Simulation summary

With PBEsol+DMFT, we obtain for MnNi5 [Cmmm] (at the lattice parameters of TaNi5) a largest lasting moment of a d shell in the paramagnet of 3.610 μB and a largest instantaneous moment of a d shell of 3.757 μB.